Task: estimate the DFT-r2SCAN result for a neutral Sn monovacancy (V_Sn) in Sn₂AlHf₅ in #15 (32-atom cell).
Answer: average outward breathing displacement of the defect's nearest neighbours -0.134 Å and maximum displacement of a host atom from its unrelaxed position 0.440 Å

Q: What does DFT-PBEsol give for the HfBaAs₂ (112̄0) surface in #194 (10.0 Å film)?
A: The workfunction is 3.4 eV.

Q: What does DFT-r2SCAN give for the (11-20) surface of Mo2Ru3Ni in P3m1 (5.4 Å film)?
A: The surface energy σ is 2.8 J m-2.

Task: estimate the HISS result for CuNiBa₂ in #160.
Answer: electronic DOS in a window of about ±0.2 eV centered on the Fermi energy 0.808 states/eV per atom and mean Fermi velocity ⟨vF⟩ 3.779 10⁵ m/s

Task: estimate the BEEF-vdW result for the Zn₆AuPt₂ (001) surface in #12 (15.7 Å film).
Answer: workfunction 4.1 eV

Task: estimate the optPBE-vdW result for Mn6CN2 in P-31m (remark: doubtful: it includes the strain energy of another functional's geometry).
Answer: E_f -0.3 eV/atom

Q: What does DFT-HSE06 give for Al₄GaInSb₆ in #8?
A: The E_f is -0.3 eV/atom.

Q: What does BLYP give for Ta2Pt in I4/mcm?
A: The electronic DOS in a window of about ±0.4 eV centered on the Fermi energy is 0.849 states/eV per atom.

Q: What does optB88-vdW give for a slab model of the (110) surface of CuSr₂ (about 8 Å thick, with Au for the outermost Cu)?
A: The electronic DOS in a window of about ±0.2 eV centered on the Fermi energy is 1.021 states/eV per atom.

Task: estimate the MACE-MPA-0 (machine-learned potential) result for Hg₄SeSTe₂ in #5.
Answer: alloy formation enthalpy from the I4̄2d parent compounds Hg₂SeTe and Hg₂STe -0.631 meV atom⁻¹

Q: What does DFT-r2SCAN give for neutral H in an interstitial position (Hᵢ) in Ti₂ZrHfN₄ in #166 (32-atom cell)?
A: The electronic DOS in a window of about ±0.4 eV centered on the Fermi energy is 0.376 states/eV per atom.

Task: estimate the DFT-PBEsol result for Co3Si2 in P-3m1.
Answer: electronic DOS in a window of about ±0.4 eV centered on the Fermi energy 0.499 states/eV per atom